| Formula | Symmetry | Theory | Result |
|---|---|---|---|
| C₈H₉F₈N₄NiSb | P4/nmm, no. 129 | r2SCAN+rVV10 | Ni spin moment magnitude (with SOC) 1.66 Bohr magnetons |
| Ba2CeUO6 | I4/m | r2SCAN+U | Ce spin moment magnitude (with SOC) 0.93 Bohr magnetons; U spin moment magnitude (with SOC) 0.84 Bohr magnetons |
| Li₃PuCl₈ | R3̄m, no. 166 | r2SCAN+rVV10 | Pu spin moment magnitude (with SOC) 2.99 Bohr magnetons |
| UReB3 | P63/mmc | r2SCAN | U spin moment magnitude (with SOC) 0.06 Bohr magnetons |
| V₂Te₉ | C2/c, no. 15 | r2SCAN+rVV10 | V spin moment magnitude (with SOC) 1.53 Bohr magnetons |
| FeCrIrO6 | P-31c | r2SCAN+U | Fe spin moment magnitude (with SOC) 3.98 Bohr magnetons; Cr spin moment magnitude (with SOC) 2.20 Bohr magnetons; Ir spin moment magnitude (with SOC) 0.82 Bohr magnetons; total ms (with SOC) 5.14 μB per formula unit |
| K₂PbNpO₆ | Fm3̄m, no. 225 | r2SCAN | Np spin moment magnitude (with SOC) 0.95 Bohr magnetons |
| K₄Pa₃NpN₈ | R3̄m, no. 166 | r2SCAN | Np spin moment magnitude (with SOC) 1.76 Bohr magnetons; total ms (with SOC) 1.85 μB per formula unit |